Within vdW-DF3-opt2, neutral V_{In} (site 6 of 8) in In8P4As3Sb (No. 8) (pure-element reservoirs, 32-atom supercell) (remark: doubtful: it includes the strain energy of another functional's geometry) is found to have an energy of formation of 2.97 eV.
Neutral V_{Sc} in ScZr3N (No. 221) (pure-element reservoirs, 35-atom supercell) was studied in DFT-LDA (remark: doubtful: it includes the strain energy of another functional's geometry), where its energy of formation equals 2.71 eV.
Within r2SCAN+SOC, neutral V_{Ir} in SrMgIrGe2 (No. 119) (pure-element reservoirs, 25-atom supercell) (remark: doubtful: it includes the strain energy of another functional's geometry) is found to have an energy of formation of 0.93 eV.
Within r2SCAN+rVV10, neutral Hf_{Fe} in Hf3FeCo2 (No. 164) (pure-element reservoirs, 36-atom supercell) (remark: doubtful: it includes the strain energy of another functional's geometry) is found to have an energy of formation of 2.51 eV.
Within r2SCAN+SOC, a neutral Zr-on-Sc antisite in ScZr4Zn5 (P4/mmm) (40-atom cell, from the pure elements) (remark: doubtful: it includes the strain energy of another functional's geometry) is found to have an energy of formation of 0.19 eV.
A neutral O interstitial in CaZrTi2O7 (C2) (33-atom cell, from the pure elements) was studied in SevenNet-l3i5 (machine-learned potential), where its energy of formation equals 1.02 eV.
A neutral Mo vacancy (8-fold site) in Ta5Mo4Fe (P4/mmm) (40-atom cell, from the pure elements) was studied in r2SCAN meta-GGA, where its energy of formation equals 3.57 eV.
Within DFT-LDA, neutral Sn_{i} in Ni7Sn8 (No. 10) (Ni-rich limit, 30-atom supercell) (remark: doubtful: it includes the strain energy of another functional's geometry) is found to have an energy of formation of 2.00 eV.
Neutral V_{Ta} (site 2 of 2) in Ta2TiC3 (No. 164) (pure-element reservoirs, 48-atom supercell) was studied in r2SCAN meta-GGA, where its energy of formation equals 5.23 eV.
Within HSE06 hybrid DFT, neutral Sn_{Pb} in Rb4Zn2PbSn (No. 38) (pure-element reservoirs, 32-atom supercell) (remark: doubtful: it includes the strain energy of another functional's geometry) is found to have an energy of formation of -0.14 eV.
Within PET-OMAD-S (machine-learned potential), neutral V_{Zn} (11-fold site) in Au6Zn8Sn (No. 148) (pure-element reservoirs, 30-atom supercell) is found to have an energy of formation of 0.83 eV.
Neutral H_{i} in RbC (No. 62) (Rb-rich limit, 32-atom supercell) was studied in vdW-DF-C09 (remark: doubtful: it includes the strain energy of another functional's geometry), where its energy of formation equals 0.96 eV.
Within r2SCAN+SOC, neutral V_{Ti} (site 2 of 2) in Ta2Ti3C5 (No. 166) (pure-element reservoirs, 40-atom supercell) (remark: doubtful: it includes the strain energy of another functional's geometry) is found to have an energy of formation of 7.69 eV.
Within GGA-PBEsol, neutral V_{As} (site 2 of 7) in In7GaPAs7 (No. 1) (pure-element reservoirs, 32-atom supercell) is found to have an energy of formation of 2.36 eV.
Within r2SCAN meta-GGA, neutral Hg_{Se} (site 4 of 5) in ordered Hg0.6Zn0.4Se (No. 8) (pure-element reservoirs, 30-atom supercell) is found to have an energy of formation of 1.65 eV.
Within r2SCAN meta-GGA, neutral V_{Fe} in Ti4FeZn (No. 123) (pure-element reservoirs, 24-atom supercell) is found to have an energy of formation of 1.33 eV.
Within MACE-MPA-0 (machine-learned potential), a neutral Ni-on-Al antisite (4-fold site) in NiZn2Al6 (P31m) (27-atom cell, from the pure elements) is found to have an energy of formation of -0.44 eV.
Within DFT-LDA, neutral V_{Ga} (next to 3 P and 1 Sb) in Ga8P6AsSb (No. 38) (pure-element reservoirs, 32-atom supercell) (remark: doubtful: it includes the strain energy of another functional's geometry) is found to have an energy of formation of 2.99 eV.
A neutral He interstitial in YbB2 (P6/mmm) (54-atom cell, B-rich) was studied in r2SCAN meta-GGA (remark: doubtful), where its energy of formation equals 2.72 eV.
Neutral V_{As} (site 4 of 4) in In3Al3As4Sb2 (No. 8) (pure-element reservoirs, 36-atom supercell) was studied in HSE06 hybrid DFT (remark: doubtful: it includes the strain energy of another functional's geometry), where its energy of formation equals 3.14 eV.
Neutral V_{O} (site 1 of 3) in BaSnNb2O8 (No. 2) (pure-element reservoirs, 36-atom supercell) was studied in r2SCAN+D3(BJ) (remark: doubtful: it includes the strain energy of another functional's geometry), where its energy of formation equals 4.56 eV.
Neutral V_{Se} (site 1 of 3) in Tl2SiSe3 (No. 2) (pure-element reservoirs, 36-atom supercell) was studied in optB86b-vdW (remark: doubtful: it includes the strain energy of another functional's geometry), where its energy of formation equals 1.91 eV.
Within GGA-PBEsol, neutral V_{Ge} (site 9 of 11) in ordered Sn0.25Ge0.6875Si0.0625 (No. 156) (pure-element reservoirs, 48-atom supercell) (remark: doubtful: a label or description may not fit the structure that was computed) is found to have an energy of formation of 0.99 eV.
Neutral V_{Tl} in Tl2SeI4 (No. 139) (pure-element reservoirs, 28-atom supercell) was studied in r2SCAN meta-GGA, where its energy of formation equals 1.90 eV.